DFT results

hybrid DFT (HSE06) run on Al₂Zn₃S₅Se (R3, rhombohedral), biaxially strained by +1% in the (0001) plane finished: V/N = 21.8 Å^3/atom
DFT (PBEsol) run on Ga₃Ir₂RuSc₃ (P6̄2m, hexagonal) (remark: doubtful) finished: density of states within about 0.2 eV of the Fermi energy = 0.768 states/eV per atom
PET-OMat-S (machine-learned potential) run on Hg₃PbTe₄ (Amm2, orthorhombic) finished: V/N = 39.9 Å^3/atom
hybrid DFT (HSE06) run on AlBiTe (Cmc21) (remark: doubtful: it includes the strain energy of another functional's geometry) finished: formation energy = -0.18 eV per atom
WC run on Co₃FeSc₂ (R3̄m, rhombohedral) finished: magnetization M = 0.70 μB per atom
PET-OMat-S (machine-learned potential) run on W₇V (P4/mmm, tetragonal) finished: elastic stiffness c44 = 116.7 GPa, ν_VRH = 0.305, polycrystalline longitudinal sound velocity = 5.062 km s⁻¹, aggregate shear-wave velocity VS = 2.681 km s⁻¹, Debye temperature from elastic constants = 355.3 K
DFT (PBEsol) run on AlCrMo₄N₂ (P6̄m2, hexagonal) finished: V/N = 12.3 Å^3/atom
HSE06+D3 run on C₆H₄F₄Br₂Bi₂ (P1̄, triclinic) finished: V/N = 18.8 Å^3/atom
SevenNet-0 (machine-learned potential) run on Lu₂OS₂ (P2₁/c, monoclinic) finished: lowest optical phonon frequency at Γ (imaginary shown as negative) = 58.66 cm-1
DFT (PBEsol) run on Ba₂Zn₂GeSn (P6̄m2, hexagonal), under uniaxial strain of +1.5% in the [0001] direction finished: density of states within about 0.2 eV of the Fermi energy = 0.329 states/eV per atom, stress along the uniaxial loading direction (positive for tension) = 0.885 GPa
PET-OMAD-S (machine-learned potential) run on PdSc₂Si₂ (C2/m, monoclinic) (remark: without LO-TO splitting) finished: highest optical phonon frequency at Γ = 435 cm-1
DFT (r2SCAN) run on In₆Rh₄Sc₃Zr₃ (Amm2, orthorhombic) finished: V/N = 20.0 Å^3/atom
HSE06+D3(BJ) run on 3R-tantalum disulphide finished: theoretical band-gap energy = 0.00 eV
DFT (PBEsol) run on FeIn2SnO6 (R-3), spins alternating (10-10) planes finished: V/N = 12.4 Å^3/atom
WC run on CoRh₅ (P4/mmm, tetragonal) finished: density of states within about 0.4 eV of the Fermi energy = 1.396 states/eV per atom, largest local magnetic moment (spin contribution) = 1.555 μB
DFT (PBEsol) run on V3NbAl2N2 (P3m1), -3% biaxial strain in the (11-20) plane finished: V/N = 11.6 Å^3/atom
PET-OMat-S (machine-learned potential) run on ZnV₇ (I4/mmm, tetragonal) finished: V/N = 13.6 Å^3/atom
rVV10 run on C₃₂H₃₄N₂O₂Se₂ (P1̄, triclinic) (remark: without LO-TO splitting) finished: highest optical phonon frequency at Γ = 3134 cm-1
SevenNet-0 (machine-learned potential) run on Ag₂Pt₄MoTi (P4̄m2, tetragonal) finished: lowest optical phonon frequency at Γ (imaginary shown as negative) = 59.79 cm-1
DFT (PBEsol) run on RuCo6Ag3 (P3m1), +3.6% uniaxial strain along [1-100] finished: a = 2.693 Å, unit-cell parameter c = 21.02 Å, theoretical density = 10.04 g/cm3, average nearest-neighbor distance = 2.467 Å, shortest bond length from Co to its first coordination sphere = 2.364 Å, longest Co–neighbour distance in the first coordination sphere = 2.742 Å
DFT (r2SCAN) run on AlGa3AsSb3 (P3m1), -2% biaxial strain in the (0001) plane finished: V/N = 26.6 Å^3/atom
PBEsol+DMFT run on full-Heusler Co₂FeGe, -3% biaxial strain in (110), no Poisson relaxation finished: largest screened d-shell local moment in the paramagnetic phase = 2.485 μB, maximum equal-time d-shell moment = 2.694 μB
rev-vdW-DF2 run on CoAg₂GeSe₄ (Pmn2₁, orthorhombic), ↑↓↑↓ spin order finished: density of states within about 0.4 eV of the Fermi energy = 0.452 states/eV per atom, largest local magnetic moment (spin contribution) = 1.929 μB, energy relative to the state initialized with parallel spins = -35.18 meV per Co atom
DFT (r2SCAN) run on AlB6P7 (R3) finished: me* = 0.33 m0
DFT (PBEsol) run on RuCo₃Y₂Ge₄ (P4̄m2, tetragonal) (remark: doubtful) finished: magnetization M = 0.06 μB per atom
PET-OMat-S (machine-learned potential) run on Fe7Al2 (P-3m1), at 10 GPa finished: V/N = 11.0 Å^3/atom
DFT (PBEsol) run on Cs2Hg2Te3 (C2/m) finished: V/N = 41.2 Å^3/atom
r2SCAN-L run on Zr3Ni4Ge2Si2 (Immm) (remark: doubtful: it includes the strain energy of another functional's geometry) finished: formation energy = -0.79 eV per atom
GAM run on HfZrTi2Te8 (P2/m), -2.25% uniaxial strain along [100] finished: density of states within about 0.4 eV of the Fermi energy = 0.461 states/eV per atom
DFT (r2SCAN) run on FeCoIn (I4mm) finished: incompressibility = 125 GPa
DFT (LDA) run on GaMnCu₂ (Fm3̄m, cubic), AFM ↑↑↓↓ finished: magnetization M = 0.00 μB per atom
hybrid DFT (HSE06) run on GaScB₂O₆ (R3̄, rhombohedral) (remark: doubtful) finished: hole effective mass (harmonic mean over directions) = 2.038 m0